First-principles data

1. SnV6Sb (Pm-3): PET-OMat-S (machine-learned potential) formation energy from the elements -0.1 eV/atom
2. ordered Mg0.5Zn0.5O (R-3m): GGA-PBE electron band mass 0.26 m_e